DFT results

(10-14) rhombohedral perovskite lanthanum gallate surface, terminated by O over LaGaO by r²SCAN -> surface energy σ 1.24 J/m^2
(102) Zr2CuZn3 surface (Pmm2, no. 25), terminated by 2 Zn over Zr by r²SCAN -> workfunction 4.08 eV
ordered Cu2Cd0.5Zn0.5SnS4 (P-42m, no. 111), aluminum substitutional on zinc (AlZn), in the growth that favours it most by r²SCAN with HSE06 band edges -> defect formation energy at mid-gap 0.43 eV
(100) YMgAu2 surface (Fm-3m, no. 225), terminated by half a layer of Au over YMg by r²SCAN -> change in distance of the outermost Au atoms from the slab midplane on relaxation -0.24 angstrom
Cd0.875Ag0.125S (P6_3mc, no. 186), substitutionally disordered alloy by r²SCAN+rVV10 -> average cadmium–sulfur nearest-neighbour (NN) separation 2.53 angstrom, average silver–sulfur nearest-neighbour (NN) separation 2.49 angstrom
BaGa2Ge2O8 (P2_1/c, no. 14), oxygen-site vacancy (VO), site 4e at 0.01 0.08 0.3 by HSE06 (remark: further charges may be stable) -> ε(0/+2) − Ev 2.34 eV, Ec − ε(0/+2) 2.98 eV
(001) ordered Mg0.25Cd0.75Te surface (Amm2, no. 38), terminated by half a layer of MgCd over 2 Te, from the bulk band edges by r²SCAN+rVV10 -> conduction band minimum below the vacuum level 4.41 eV
arsenic triselenide (P-1, no. 2), magnesium substitutional on arsenic (MgAs), site 2i at 0.06 0.13 0.16 by DD-RSH-CAM -> ε(-1/+1) − Ev 0.74 eV, Ec − ε(-1/+1) 1.41 eV
dicalcium germanide (Fm-3m, no. 225), magnesium substitutional on calcium (MgCa), in the growth that favours it most by r²SCAN with HSE06 band edges -> defect formation energy at mid-gap 0.49 eV
(100) alpha-copper(II) iodate surface, terminated by O over O and O, from the bulk band edges by r²SCAN -> E_vac − E_VBM 7.05 eV
zinc-blende gallium antimonide (F-43m, no. 216), gallium-hydrogen pair (Ga(Sb)–H(i)) by HSE06 -> magnetic moment (q = -1) 0 Bohr magnetons
TlYI4 (C2/m, no. 12) by r²SCAN+rVV10 -> hull distance 43 meV per atom, atomization energy per atom 3.38 eV atom⁻¹, theoretical density 5.17 g cm⁻³, formation energy with SOC -1.250 eV atom⁻¹